[r²SCAN] a-InGaZnO4, O atom (bonded to 2 In and 2 Zn; 2.92 Å from the defect) at an O vacancy (charge +2; the missing O was bonded to 2 In, 1 Ga and 1 Zn; nearest metals In at 2.3 Å, Zn at 2.4 Å, In at 2.5 Å, Ga at 2.8 Å and Zn at 3.3 Å) (remark: not checked against measurements; a learned potential made the glass; without the cell's charged background, about 0.2 eV higher per unit of positive charge; with the core hole its sign may differ): initial-state ΔBE(O 1s) vs. the O mean in the defect-free film = 0.53 eV, initial-state O 1s core-level binding energy shift relative to the same atom in the defect-free structure = 0.32 eV